Compound & Symmetry & System & Theory & Remark & Result \\
\hline
Al in place of Si at the coincidence phase boundary where Si-terminated CoSi$_2$(111) meets Si-terminated 3C-SiC(111) & - & solute at the most compressed of the Si sites, 1.10 nm² of interface per solute, matching 9:13 surface unit cells, rotated 13.9°, SiC at 1.5% and 1.5% strain & r2SCAN & not checked against measurements; an idealized interface, with no sites tried inside the SiC & solute binding energy relative to a substitutional site in bulk CoSi$_2$, negative if bound 0.02 eV \\
surface reaction between Al(CH$_3$)$_3$F* and MoOF$_3$* giving Al(CH$_3$)$_2$F* and MoO(CH$_3$)F$_3$* on molybdenum (110) & - & - & harmonic transition-state theory on RPBE//rev-vdW-DF2 & a lower minimum lies just before the saddle; only an estimate, as no saddle converged; further bonds break past the saddle & log10(k$_f$/s⁻¹) at 200 °C, per site at unit coverages 2.7; log10(k$_f$/s⁻¹) at 300 °C, per site at unit coverages 4.4; log10(k$_f$/s⁻¹) at 400 °C, per site at unit coverages 5.6 \\
the gas-phase ion-pair formation e⁻ + HOCH2CH2OH → HOCHCH2OH⁺ + H⁻ + e⁻ & - & parent molecule: ethylene glycol & B2GP-PLYP-D3(BJ)//ωB97X-D3(BJ) & not checked against measurements & thermochemical reaction threshold ΔE(0 K) 10.02 eV \\
SiH3(NMe2) adsorbed on bare Ge(100), with buckled dimers (p(2×2)) & - & undissociated, 0.78 molecules/nm² & r2SCAN+rVV10 & this method missed its lab check & binding energy to the surface (negative if bound) -1.44 eV \\
TiN & Fm-3m, no. 225 & one B atom captured by the N monovacancy, B coordinated by 6 Ti, vacancy formation energy included, B from B$_2$H$_6$ releasing H$_2$, removed N referenced to elemental N & RPBE on rescaled r2SCAN geometries & not checked against measurements & dissolution energy neglecting zero-point vibrations 2.09 eV; energy of dissolution (r2SCAN ZPVE included) 1.79 eV \\
a-InGaZnO_x (In:Ga:Zn = 2:3:1) & - & - & r2SCAN & a learned potential made the glass & In–O bond length (mean) 2.178 Å; Ga–O bond length (mean) 1.893 Å; Zn–O bond length (mean) 2.023 Å; In coordination number (average) 5.51; Ga coordination number (average) 4.36; Zn coordination number (average) 4.31 \\
gas-phase oxygen transfer Ru(dmbd)(CO)2 + N2O → RuO(dmbd)(CO)2 + N2 & - & dmbd: 2,3-dimethylbutadiene & ωB97M-V//ωB97X-D3(BJ) & this method missed its lab check on activation energies; spin-contaminated; part of the path wasn't followed, so the barrier may be higher & singlet TS enthalpy at 298 K with respect to the isolated reactants 92.0 kJ/mol \\
HF$_2$⁻-induced Si–Si cleavage of Si(OH)$_3$-SiH$_3$ in water (cluster model for Si) & - & with 4 extra explicit water molecules and 1 M etchant, via an associative route other than the lowest route identified & ωB97M-V/C-PCM//B3LYP-D4 & this method missed its lab check & Gibbs free energy barrier at 25 °C (largest rise from the reactants or any preceding minimum) 47.6 kJ/mol \\